Computed values

normal Ge-Si bond in the near-interface region of the SiO2/Ge(001) stack, 0.2 Å into the amorphous SiO2 from interface 2, at a site bonded to 2 Ge + 1 O + 1 Si, Fermi level at the VBM of Ge by DFT (r2SCAN) (remark: one site in one model; includes a wider rearrangement of the stack; the defect moves or rebonds away from this site; not checked against measurements) → formation energy from the neutral site as built, charge +1 0.33 eV
ZB InP, Ru-on-In substitution, spin state with total moment 1 μB for defect charge 0 and 2 μB for defect charge -1 by HISS (remark: from an extrapolated curve; such barriers missed their lab check, and real ones can be far lower) → classical e⁻ capture barrier (CCD curve crossing, q_initial = 0) 0.04 eV, height of the crossing point above the initial-state minimum in the configuration coordinate diagram, hole capture at q = -1 1.25 eV